Task: estimate the r²SCAN+rVV10//rev-vdW-DF2 result for CHC adsorbed on W(110) (surface cell area 1.14 nm²).
Answer: mean formation energy per adsorbate (6.1 per nm², against CH4(g) and H2(g)) 1.09 eV and mean formation energy per adsorbate (7.0 per nm², against CH4(g) and H2(g)) 1.20 eV

Q: What does rev-vdW-DF2 give for CN adsorbed on Ir(211) (surface cell area 1.09 nm²) (remark: the surface itself rearranges; may be far too high, as forms that rebuild the surface were set aside)?
A: The mean formation energy per adsorbate (16.4 per nm², against CH4(g), NH3(g) and H2(g)) is 3.36 eV.

Q: What does optB88-vdW//rev-vdW-DF2 give for CN adsorbed on Mo(110) (surface cell area 1.12 nm²) (remark: the surface itself rearranges; a forced packing, past saturation)?
A: The mean formation energy per adsorbate (8.0 per nm², against CH4(g), NH3(g) and H2(g)) is 1.15 eV.

Q: What does rev-vdW-DF2 give for SiH adsorbed on Ru(0001) (surface cell area 1.02 nm²) (remark: lies above a mixture of thinner and denser layers in rev-vdW-DF2)?
A: The mean formation energy per adsorbate (3.9 per nm², against SiH4(g) and H2(g)) is -1.76 eV.

Q: What does RPBE//rev-vdW-DF2 give for an EtCp overlayer on the (211) face of rhodium (surface cell area 1.78 nm²) (remark: not checked against measurements)?
A: The mean formation energy per adsorbate (0.6 per nm², against CH4(g) and H2(g)) is 6.87 eV, the mean formation energy per adsorbate (1.1 per nm², against CH4(g) and H2(g)) is 6.91 eV, the mean formation energy per adsorbate (1.7 per nm², against CH4(g) and H2(g)) is 7.09 eV, the mean formation energy per adsorbate (2.2 per nm², against CH4(g) and H2(g)) is 7.16 eV, the mean formation energy per adsorbate (2.8 per nm², against CH4(g) and H2(g)) is 7.70 eV and the mean formation energy per adsorbate (3.4 per nm², against CH4(g) and H2(g)) is 8.19 eV.

Task: estimate the RPBE//rev-vdW-DF2 result for NH on CoSi2(110) with mixed Co/Si termination (surface cell area 1.21 nm²) (remark: not checked against measurements; the surface itself rearranges).
Answer: mean formation energy per adsorbate (8.2 per nm², against NH3(g) and H2(g)) -0.11 eV, mean formation energy per adsorbate (9.1 per nm², against NH3(g) and H2(g)) -0.03 eV and mean formation energy per adsorbate (9.9 per nm², against NH3(g) and H2(g)) 0.03 eV

Task: estimate the rev-vdW-DF2 result for F adlayer on the Al-terminated Al3Ta(110) surface (surface cell area 1.4 nm²) (remark: not checked against measurements; the surface itself rearranges).
Answer: mean formation energy per adsorbate (10.8 per nm², against F2(g)) -4.38 eV

Task: estimate the optB88-vdW//rev-vdW-DF2 result for an adsorbed layer of atomic carbon on MoSi2(110) (tetragonal phase, Mo/Si-terminated) (surface cell area 1.25 nm²) (remark: not checked against measurements).
Answer: mean formation energy per adsorbate (0.8 per nm², against CH4(g) and H2(g)) 1.38 eV, mean formation energy per adsorbate (2.4 per nm², against CH4(g) and H2(g)) 1.46 eV and mean formation energy per adsorbate (4.0 per nm², against CH4(g) and H2(g)) 1.77 eV

Q: What does RPBE//rev-vdW-DF2 give for an adlayer of atomic O on Ni/Si-terminated NiSi(010) (axes b < a < c) (1.16 nm² cell) (remark: not checked against measurements; the surface itself rearranges; at best metastable in rev-vdW-DF2; may be far too high, as forms that rebuild the surface were set aside)?
A: The mean formation energy per adsorbate (17.3 per nm², against O2(g)) is -2.66 eV.

Q: What does rev-vdW-DF2 give for an adlayer of atomic Si on Co/Si-terminated CoSi(100) (1.17 nm² cell) (remark: not checked against measurements; at best metastable in rev-vdW-DF2)?
A: The mean formation energy per adsorbate (16.2 per nm², against SiH4(g) and H2(g)) is -0.29 eV.

Task: estimate the RPBE//rev-vdW-DF2 result for an adlayer of atomic O on Ni(111) (0.85 nm² cell) (remark: not checked against measurements).
Answer: mean formation energy per adsorbate (15.3 per nm², against O2(g)) -0.92 eV and mean formation energy per adsorbate (16.5 per nm², against O2(g)) -0.73 eV

Task: estimate the optB88-vdW//rev-vdW-DF2 result for an adlayer of CHC on Al-terminated θ-CuAl2(001) (1.46 nm² cell) (remark: not checked against measurements; the surface itself rearranges; lies above a mixture of thinner and denser layers in rev-vdW-DF2; may be far too high, as forms that rebuild the surface were set aside; the thin slab's top layer has slid).
Answer: mean formation energy per adsorbate (6.8 per nm², against CH4(g) and H2(g)) 3.33 eV